Calculated properties

r2SCAN+rVV10 predicts that a polar Pca2_1 ZrO₂(001) slab between the (110) faces of two tungsten electrodes shorted together (8 cation planes thick, bcc W strained to fit the film, abrupt single-domain model, polarization counted from cubic fluorite, with 1/2 O removed and 1/2 F added for each outermost cation at its top interface, polarized toward the top interface, at the interface that the polarization points toward) (remark: not checked against measurements) has a surface density of contacts between the film's Zr and the electrode's W of 27.5 per nm², a shortest contact distance between film Zr and electrode W atoms of 2.78 Å and an average Zr–W contact length (Zr in the film, W in the electrode) of 3.24 Å.